DFT results

According to r²SCAN+rVV10, the tetragonal BaNb7O9(001)/cubic BaZrO3(100) interface has a shortest film–substrate distance of 2.08 Å and an interface dipole barrier of -1.88 eV.

At the HSE06 with spin–orbit coupling level, the In0.3125Ga0.6875As0.125Sb0.875/AlSb interface on a (001) GaSb substrate shows a conduction-band edge of AlSb above that of In0.3125Ga0.6875As0.125Sb0.875 of 0.688 eV, a valence-band edge of In0.3125Ga0.6875As0.125Sb0.875 above that of AlSb of 0.435 eV, a theoretical E_g(In0.3125Ga0.6875As0.125Sb0.875) of 0.333 eV and a theoretical E_g(AlSb) of 1.46 eV.

At the r²SCAN+rVV10 level, rock-salt gadolinium nitride (100) shows an ionization potential (IP) of 2.98 eV.

At the r2SCAN meta-GGA level, Y2InAs2 [#129] shows a formation energy of -1.33 eV per atom.